When the (11-20) face of hexagonal C3 Ga3 In1 (space group P-6m2, hexagonal) (3.4 Å thin film) is calculated with WC, the VBM depth below vacuum is 4.52 eV.
We ran DFT (PBEsol) on neutral Se_S (site 2 of 3) in a sheet of ordered WS1.5Se0.5 (36-atom supercell) (remark: doubtful) and found that its VBM depth below vacuum is 5.30 eV.
We ran PBEsol+D3 on the (11-20) face of rhombohedral Bi1 Ga1 O3 (space group R3c, rhombohedral) (11.0 Å thin film) and found that its VBM depth below vacuum is 6.42 eV.
When the (100) surface of Rb2S3 (space group Cmc21) (14.7 Å film) is calculated with DFT (PBE), the VBM depth below vacuum is 4.45 eV.